Simulation summary

At the DFT-r2SCAN level, AgPd2Pt3 in P-3m1, #164 shows a CIELAB lightness of 87, a colour parameter a* of 2, a CIELAB b* of 4 and a chroma C* of 5. At the DFT-r2SCAN level, Al9Ca2Sr3 in R-3m, #166 shows a shear modulus μ of 36.8 GPa, a modulus of elasticity of 88.1 GPa, a Poisson's ratio ν of 0.20, a mass per unit volume of 2.89 g/cm3, a bulk modulus of 48.7 GPa and a universal anisotropy index A^U of 0.13. At the DFT-r2SCAN level, Ca3FeN3 in P6_3/m, #176 shows a number of electrons in occupied 3d states per Fe atom of 6.3, an occupied Fe 3d band center relative to the Fermi level of -3.85 eV, a number of electrons in occupied 2p states per N atom of 4.5 and an occupied N 2p band center relative to the Fermi level of -3.52 eV. According to DFT-r2SCAN, Ca2Pd9Zr in P4/mmm, #123 has a density of states at the Fermi level of 0.51 per eV per atom. According to DFT-r2SCAN, SrZn3 in Pmmn, #59 has a hyperbolic bandwidth of 0.00 eV and an average interband contribution to Im(ε) in the 800–2500 nm range of 31. According to DFT-r2SCAN, F3LiRb in P2_1/c, #14 has an average Bader volume of Rb of 24.3 Å^3, an average Bader volume of Li of 3.0 Å^3 and an average Bader volume of F of 15.0 Å^3. According to r2SCAN+U, CsKNp2O7 in P4/mmm, #123 has a net magnetization of 0.0 μB/atom. According to DFT-r2SCAN, AsBaCr2O10 in P-1, #2 has a stiffness matrix element C45 of -3.3 GPa, a stiffness matrix element C46 of -1.7 GPa and a stiffness matrix element C56 of -0.6 GPa.